DFT results

crystal	symmetry	functional	volume-normalised absorption cross-section of a small spherical particle in water over 400–700 nm [μm²/μm³]	volume-normalised absorption cross-section of a small spherical particle in water over 700–1350 nm [μm²/μm³]
orthorhombic Mg₆Ag₂In	Immm	r2SCAN	8.3	1.9
hexagonal Ru₂B₃	P6₃/mmc	r2SCAN	9.1	7.2
hexagonal HfV₆Ge₆	P6/mmm	r2SCAN	12	4.7
Sc3Ir2Pt	P4/mmm	r2SCAN	25	4.0
tetragonal LaRhPdIn₂	P4/nmm	r2SCAN	23	6.0
tetragonal Y₂Pd₄P₃	I4̄m2	r2SCAN	17	5.3
hexagonal Zr₂Ru₁₂P₇	P6̄	r2SCAN	9.6	2.9
cubic YCu₃O₄	Pm3̄n	r2SCAN+U	3.2	16
monoclinic La₆Ge₃TeS₂	C2/m	r2SCAN+rVV10	14	7.5
tetragonal Pd₅Au₂In	I4/mmm	r2SCAN	19	4.2
CaLaIn6	P4/mmm	r2SCAN	15	2.6
orthorhombic TaMn₂B₄	Immm	r2SCAN	14	4.4
orthorhombic TiMo₂Sn	Ama2	r2SCAN	9.4	3.5
tetragonal TiRh₃Ga₂	P4/mmm	r2SCAN	13	4.4
Ca3Pt8Sb	R3m	r2SCAN	15	5.5
Ti2Rh2Zn3	C2/m	r2SCAN	13	4.6
Ag4AuGa	Amm2	r2SCAN	21	1.8
monoclinic Ba₃Ca₂As₄	C2/m	r2SCAN+rVV10	7.1	0.63
monoclinic YAg₂SnS₄	P2/m	r2SCAN	9.5	6.5
tetragonal CrFe₂Co	P4/mmm	r2SCAN	9.0	2.5
tetragonal MgRh₄Zn₈	I4/mmm	r2SCAN	27	6.0
tetragonal Pt₇ZnBi₂P₂	I4/mmm	r2SCAN	13	4.2
orthorhombic SrCaAgAu	Amm2	r2SCAN	37	7.7
monoclinic NiPdSe₃	P2₁/m	r2SCAN	20	5.7